First-principles data

PBEsol on r2SCAN+rVV10 geometries predicts that a free-standing (001) film of 12 cation layers cut from monoclinic (P21/c) ZrO2 (bare) (remark: not checked against measurements) has a specific surface energy (mean of both faces) of 1.55 J/m^2, an energy with respect to the bulk monoclinic (P21/c) phase of 216.4 meV per cation and an absolute value of the vacuum-level discontinuity across the film of 0.00 eV. one-shot HSE06 on r2SCAN+rVV10 orbitals and geometries predicts that a freestanding (-111)-oriented monoclinic HfO2 (P21/c) thin film with a thickness of 5 cation layers (surface loading of 3 NH3 for every 44 Å² of each face) (remark: not checked against measurements) has a specific surface energy (mean of both faces, relative to the crystal and free NH3 at 0 K) of 0.29 J/m^2, a formation energy relative to monoclinic P21/c bulk and gas-phase NH3 at 0 K of 79.1 meV per cation and an average adsorption energy E_ads per NH3 molecule, referenced to the clean slab (negative if favourable) of -0.760 eV. LDA on rescaled PBEsol geometries predicts that the (335) face of TiN (space group Fm-3m, cubic) (N-terminated (111) vicinal, no reconstruction, lowest-energy step termination at mid-range μ in PBEsol, lowest CN = 3 (N), N step excess of −0.33 atoms per period over bulk and terrace contributions) (remark: not checked against measurements) has a specific surface energy (chemical potentials midway between the pure elements' limits) of 3.56 J/m^2. one-shot HSE06 on r2SCAN+rVV10 orbitals and geometries gives a vacuum-separated Hf0.5Zr0.5O2 (101) slab containing 6 cation planes and constructed from the non-centrosymmetric orthorhombic structure (space group Pca2_1) (polarization along c, alternating Hf and Zr planes, 1×2 supercell, 1 O²⁻ moved from the negative to the positive surface per 74 Å² cell) (remark: not checked against measurements) a specific surface energy (mean of both faces) of 1.66 J/m^2, an energy with respect to the bulk monoclinic (P21/c) phase of 703.0 meV per cation, a total energy of the corresponding bulk phase relative to the bulk m-phase (P21/c) of 66.1 meV per cation, an energy change relative to the bare film per pair of surface charges added (negative = favorable) of -0.396 eV and an ionization potential change ΔI compared with the bare slab (bulk valence band top to vacuum level, both faces averaged) of -0.19 eV. r2SCAN+rVV10 on rescaled PBEsol geometries gives the (4 3 -1) surface plane of MoSi2 (C11b structure, unreconstructed, vicinal to (110), third lowest-energy edge termination in PBEsol at midway chemical potentials, whose least coordinated atom is Mo with 5 neighbours, with 1 fewer Si atom per period than the crystal and its terraces would have) (remark: not checked against measurements) a specific surface energy (chemical potentials midway between the pure elements' limits) of 2.93 J/m^2. r2SCAN on r2SCAN+rVV10 geometries gives an unsupported (01-12) slab of corundum-type α-Al2O3 (space group R-3c) containing 8 cation layers (planes indexed using lattice constants 4.8, 4.8, 13.0 Å, surface oxygen replaced by NH, 1 on each face of the 24 Å² cell) (remark: not checked against measurements) a specific surface energy (mean of both faces, relative to the crystal and free NH3 and H2O at 0 K) of 2.77 J/m^2, an energy relative to the bulk α (corundum, R-3c) phase and free NH3 and H2O at 0 K of 525.0 meV per cation and an energy per O-to-NH exchange on the clean film by reaction with NH3 and loss of H2O (products minus reactants) of 1.236 eV. rev-vdW-DF2 predicts that the (101) face of ZrAl3 (space group I4/mmm, tetragonal) (outer planes as cut: Al/Al/Zr/Al at depths of 0.0/0.5/1.0/1.5 Å, axes: 4.0 × 4.0 × 17.3 Å) (remark: not checked against measurements) has a specific surface energy (at mid-range chemical potentials) of 1.78 J/m^2, a specific surface energy (Al-poor limit) of 1.73 J/m^2 and a specific surface energy (Al-rich limit) of 1.82 J/m^2. RPBE//rev-vdW-DF2 predicts that the (211) face of Pt2Si (space group I4/mmm, tetragonal) (outer planes as cut: Pt/Pt/Si/Pt at depths of 0.0/0.8/1.3/1.7 Å, axes: 4.0 × 4.0 × 6.0 Å) (remark: not checked against measurements) has a specific surface energy (at mid-range chemical potentials) of 1.55 J/m^2. optB88-vdW//rev-vdW-DF2 predicts that the (100) face of HfSi (space group Pnma, orthorhombic) (outer planes as cut: Hf/Si/Si/Hf at depths of 0.0/0.9/1.5/2.4 Å, axes: 6.9 × 3.8 × 5.2 Å) (remark: not checked against measurements) has a specific surface energy of 2.53 J/m^2. r2SCAN on r2SCAN+rVV10 geometries gives a free-standing (100) film of 6 cation layers cut from body-centred tetragonal (P42/mnm) GaN (indexing cell 5.5 × 5.5 × 3.2 Å, surface cell 2×1, H2O coverage per face: 2 per 35 Å²) (remark: the same calculation in r2SCAN+rVV10 missed its lab check) a specific surface energy (mean of both faces, relative to the crystal and free H2O at 0 K) of -0.53 J/m^2 and an average adsorption energy E_ads per H2O molecule, referenced to the clean slab (negative if favourable) of -1.981 eV. r2SCAN on r2SCAN+rVV10 geometries gives a free-standing β-Ga2O3 (001) slab (C2/m phase) with 6 cation layers (indexed on a 12.2 × 3.0 × 5.8 Å cell, 2×1 cell, with 2 × (O replaced by NH) on each face per 37 Å² cell) (remark: not checked against measurements) a specific surface energy (mean of both faces, relative to the crystal and free NH3 and H2O at 0 K) of 1.89 J/m^2, an energy relative to the bulk β (C2/m) phase and free NH3 and H2O at 0 K of 367.0 meV per cation and an energy per O-to-NH exchange on the clean film by reaction with NH3 and loss of H2O (products minus reactants) of 0.326 eV. r2SCAN+rVV10 on rescaled PBEsol geometries gives the (1 1 -1) surface plane of WSi2 (C11b structure, unreconstructed, vicinal to (110), lowest-energy edge termination in PBEsol at midway chemical potentials, whose least coordinated atom is Si with 5 neighbours, with 1 more Si atom per period than the crystal and its terraces would have) (remark: not checked against measurements) a specific surface energy (chemical potentials midway between the pure elements' limits) of 2.59 J/m^2. r2SCAN on r2SCAN+rVV10 geometries predicts that a free-standing rock-salt (Fm-3m) MgO(110) slab with 10 cation layers (2 by 2 cell, each surface having taken up 2 HCl for every 50 Å²) (remark: not checked against measurements) has a specific surface energy (mean of both faces, relative to the crystal and free HCl at 0 K) of 0.57 J/m^2, an energy relative to the bulk rock salt (Fm-3m) phase and free HCl at 0 K of 88.6 meV per cation and an average adsorption energy E_ads per HCl molecule, referenced to the clean slab (negative if favourable) of -3.011 eV. r2SCAN on r2SCAN+rVV10 geometries gives a freestanding (100)-oriented rutile TiO2 (P42/mnm) film 3 cation layers thick (nothing adsorbed on either face) (remark: not checked against measurements) a specific surface energy (mean of both faces) of 1.03 J/m^2 and an absolute value of the vacuum-level discontinuity across the film of 0.00 eV. r2SCAN+rVV10 gives a freestanding (11-20)-oriented film of wurtzite ZnO (P63mc, 10 cation layers thick) (surface loading of 4 H2O for every 29 Å² of each face) (remark: this method missed its lab check) a specific surface energy (mean of both faces, relative to the crystal and free H2O at 0 K) of -0.94 J/m^2 and an average adsorption energy E_ads per H2O molecule, referenced to the clean slab (negative if favourable) of -1.040 eV. RPBE on rescaled PBEsol geometries gives the (335) face of CoSi2 (fluorite-type, no reconstruction, stoichiometric stepped surface with (111) terraces ending in a full Si-Co-Si layer, edge termination ranked second in stability by PBEsol at the midpoint of the chemical potential range, minimum coordination number 5 (on Si)) (remark: not checked against measurements) a specific surface energy of 1.64 J/m^2.